Computed values

At the B2GP-PLYP-D3(BJ)//ωB97X-D3(BJ) level, the gas-phase ion-pair formation e⁻ + BiF4 → BiF3⁺ + F⁻ + e⁻ (remark: not checked against measurements) shows a thermochemical threshold energy at 0 K of 10.04 eV.

According to r2SCAN-D4//ωB97X-D3(BJ), the gas-phase dissociative ionization e⁻ + YCl2(SMe) → YCl(SMe) + Cl⁺ + 2 e⁻ (remark: not checked against measurements) has a thermochemical threshold energy at 0 K of 18.41 eV.

At the B2GP-PLYP-D3(BJ)//ωB97X-D3(BJ) level, the gas-phase reaction e + GaFCl$_2$ → GaCl$_2$ + F⁺ + 2e (remark: not checked against measurements) shows a thermochemical threshold energy at 0 K of 22.54 eV.

At the ωB97M-V//ωB97X-D3(BJ) level, the gas-phase dissociative ionization e⁻ + HfCpH3 → HfCpH2⁺ + H + 2 e⁻ (remark: not checked against measurements) shows a thermochemical threshold energy at 0 K of 9.70 eV.

According to PBE0-D3(BJ)//ωB97X-D3(BJ), the gas-phase dissociative ionization e⁻ + MoCl4Br → MoCl3Br⁺ + Cl + 2 e⁻ (remark: not checked against measurements) has a thermochemical threshold energy at 0 K of 10.55 eV.

At the B2GP-PLYP-D3(BJ)//ωB97X-D3(BJ) level, the Ni(CO)$_3$⁻ + CO⁺ ion-pair channel of gas-phase Ni(CO)$_4$ under electron impact (remark: not checked against measurements; spin-contaminated) shows a thermochemical threshold energy at 0 K of 14.81 eV.

At the ωB97M-V//ωB97X-D3(BJ) level, the gas-phase ion-pair formation e⁻ + WCp(NO) → W(NO)⁺ + Cp⁻ + e⁻ (remark: not checked against measurements; a ground state's spin is unsure; spin-contaminated) shows a thermochemical threshold energy at 0 K of 10.45 eV.

According to ωB97M-V//ωB97X-D3(BJ), the gas-phase dissociative ionization e⁻ + butyrolactone → C4H5O2 (SMILES O=C1[CH]CCO1) + H⁺ + 2 e⁻ (parent molecule: γ-butyrolactone) has a thermochemical threshold energy at 0 K of 17.46 eV.

At the PBE0-D3(BJ)//ωB97X-D3(BJ) level, the ionizing electron–molecule collision e + Ir(O$_2$CH) → O$_2$CH + Ir⁺ + 2e in the gas phase (remark: not checked against measurements; a ground state's spin is unsure) shows a thermochemical threshold energy at 0 K of 11.85 eV.

According to PBE0-D3(BJ)//ωB97X-D3(BJ), the gas-phase dissociative electron attachment e⁻ + Se(iPr)Cl → SeCl + iPr⁻ (remark: not checked against measurements) has a thermochemical threshold energy at 0 K of 2.88 eV.

At the ωB97M-V//ωB97X-D3(BJ) level, the gas-phase ion-pair formation e⁻ + In(NMe2)3 → In(NMe2)2⁺ + NMe2⁻ + e⁻ (remark: not checked against measurements; a ground state's spin is unsure) shows a thermochemical threshold energy at 0 K of 8.27 eV.

According to CCSD(T)//ωB97X-D3(BJ), Cl⁻ production by DEA to gas-phase AuCl(PH$_3$) with Au(PH$_3$) as the neutral fragment (remark: not checked against measurements) has a thermochemical threshold energy at 0 K of 0.90 eV.